Computed values

The reaction O-H* + O-Al(OH)2* → (O)2Al(OH)* + H2O (condensation; following O-H* + AlMe3 → O-AlMe2* + CH4 and then O-AlMe2* + H2O → O-AlMe(OH)* + CH4 and then O-AlMe(OH)* + H2O → O-Al(OH)2* + CH4; the grafted Al is bonded to one O and one OH of the surface) on amorphous SiO2 with 4.1 × 10¹⁴ OH groups/cm² (1.45 nm² surface cell) was studied in r2SCAN+rVV10 (remark: one patch of a glass that a learned potential made), where its ΔZPE of the activation barrier equals -0.09 eV and its zero-point correction to the reaction energy to the separated products equals -0.09 eV. Within r2SCAN+rVV10, RuO4 adsorbed on hydroxylated bixbyite In2O3(111), with 3.4 bridging OH per nm² (coverage 0.56 per nm², intact) is found to have an adsorbate charge state from Bader charge analysis (net charge, electron gain negative) of -0.22 e and a change in vacuum level on adsorption of 0.26 eV. The Pd interstitial in wurtzite BeO was studied in DD-RSH-CAM (remark: a further charge may be stable; a lower state may be missing; this method missed its lab check), where its maximum stable charge state, q_max equals 4 e and its minimum stable charge state equals -4 e. BCl3(ads) on bare monoclinic-phase ZrO2(001) (coverage 0.93 per nm², reacted: split into BCl2 (on O and Zr) and Cl (on Zr), 1 B-Cl bond opened) was studied in rev-vdW-DF2//r2SCAN+rVV10 (remark: not checked against measurements; the surface is metastable, as it has a lower form; other products may be lower), where its reactive adsorption energy from the gas (negative if exothermic) equals -3.99 eV. Within TASK on r2SCAN geometries, crystalline BAs (F-43m) containing 3.12 Si_As impurities per hundred As sites (1.1×10²¹ cm⁻³) (periodic dopants in charge state q = 0, undoped lattice parameters from r2SCAN, w/o SOC) (remark: not checked against measurements) is found to have a shift of the valence band maximum on doping, referenced to the host atomic cores of 0.121 eV, a VBM spectral weight of 98 %, a Si contribution to the valence band maximum of 2.5 %, a CBM shift upon doping, with host-core alignment of 0.065 eV, a CBM spectral weight of 99 % and a percentage contribution of silicon to the conduction band minimum (CBM) of 1.0 %. gaseous NbPhCl4⁺ (doublet, cation of: tetrachloro(phenyl)niobium) was studied in ωB97X-D3(BJ), where its niobium–carbon distance (centre to ligand) equals 2.170 Å, its shortest centre–ligand Nb–Cl bond distance equals 2.216 Å, its longest Nb–Cl distance from the central atom to a ligand equals 2.330 Å, its minimum C-Nb-Cl angle equals 66 deg, its largest angle subtended at Nb by C and Cl equals 121 deg and its smallest ∠(Cl–Nb–Cl) equals 97 deg. Within DD-RSH-CAM, the Ni interstitial in Al3GaP4 [P-43m] (chemically ordered alloy) (remark: a lower state may be missing; a further charge may be stable; this method missed its lab check) is found to have a maximum stable charge state, q_max of 2 e and a minimum stable charge state of 0.00 e. Interstitial H next to interstitial O in monoclinic HfO2 [P21/c] (net spin 1 μB at charge -2 and 0 μB at charge -3, in a metastable form at charge -3) was studied in r2SCAN (remark: one charge is never the lowest (negative U); the pair isn't bound at some charges; one vibration describes it poorly; such values missed their lab check), where its mean number of phonons emitted (Huang–Rhys factor) on relaxing in charge state -2 from the charge -3 geometry equals 40, its effective phonon energy ħΩ in charge state -2, along the -2/-3 configuration coordinate equals 55 meV and its effective phonon energy ħΩ in charge state -3, along the -2/-3 configuration coordinate equals 36 meV. Within HSE06 on r2SCAN geometries, a Zn atom (neighbours O at 1.97, 2.02 and 2.03 Å; H at 1.62 Å; nearest metal Zn at 2.72 Å; 1.62 Å from the defect) at an O vacancy with one H 2.8 Å away (charge -1; as H on metal; the missing O was bonded to 3 Ga; the metals nearest to the vacant site are Ga at 1.5 Å, Ga at 1.6 Å, Ga at 2.5 Å, Zn at 3.3 Å and Zn at 3.7 Å) in Ga-Zn-O in the amorphous phase (Ga:Zn at. ratio 1:2) (remark: such values missed their lab check; a learned potential made the glass; metals trap two of the electrons, and in HSE06 such forms are almost never as stable as charge +1) is found to have a ⁶⁷Zn C_Q of 29.9 MHz and an EFG asymmetry parameter η of 0.64. The complex formed by B substituting for Si and Be substituting for Si in 4H-SiC (4H polytype, -1 charge state, C1 symmetry) was studied in HSE06 at r2SCAN's lattice, where its minimum B-C bond distance at the defect site equals 1.589 Å and its average distance between the defect Be atom and 3 neighboring C atoms equals 1.796 Å. Be substituting for Mo in 3R-MoS2 [R3m] was studied in DD-RSH-CAM (remark: a charge may not be stable; a lower state may be missing; a further charge may be stable), where its minimum stable charge state equals -2 e. Within r2SCAN+rVV10, a surface Ir atom (bonded to 9 Ir, and to N of the adsorbate; 0.1 Å above the adsorbate-free surface's top heavy atom; one of 3 alike) beside the adsorbed product of the step Ti(NMe2)3* → Ti(NMe2)2* + NMe2* (earlier: Ti(NMe2)4 dissociates at its bond to NMe2) on bare (111)-oriented iridium surface (surface coverage 0.98 nm⁻²) (remark: the product may have lower forms) is found to have a shortest Ir–Ir bond length of 2.63 Å, a longest Ir-Ir bond distance of 2.77 Å and a substrate–adsorbate bond distance d(Ir–N) of 2.11 Å. Within r2SCAN, a Zn atom (bonded to 4 O; 3.91 Å from the defect) at interstitial H (charge +1; as a hydroxyl; nearest metals Zn at 2.3 Å, Zn at 2.4 Å, In at 2.7 Å, Zn at 2.9 Å and Zn at 3.2 Å) in In-Zn-O in the amorphous phase (In:Zn at. ratio 1:3) (remark: not checked against measurements; a learned potential made the glass; includes a lasting rearrangement of the glass; without the cell's charged background, about 0.2 eV higher per unit of positive charge; with the core hole its sign may differ) is found to have an initial-state ΔBE(Zn 1s) vs. the Zn mean in the defect-free film of 0.04 eV and an initial-state contribution to the Zn 1s binding energy shift, referenced to the same atom with no defect present of 0.12 eV. Within LDA, HfO2 in the polar orthorhombic (Pca2₁) phase with anion-site N (3.12%) and compensating vacancies on 1.56% of the O sites ((111) film at -2% biaxial strain, Hf32O61N2 cell, lowest unconstrained path found for polarization reversal in 32 formula units) (remark: not checked against measurements) is found to have a transition-state energy for polarization switching, relative to the initial polar state of 42.0 meV per formula unit. Within PBEsol, Al3Nb [I4/mmm] (D0₂₂, [111] uniaxial-stress tension (transverse and shear stresses zero)) (remark: past the first instability in r2SCAN) is found to have a true stress at 30% elongation of 21.6 GPa. Within PBEsol on r2SCAN geometries, Pd at an Ru site in a-Ru50Ti50 (avg. over sites) (remark: not checked against measurements; a learned potential made the glass) is found to have an E_sub (vs. bulk Pd and bulk Ru) of -0.25 eV.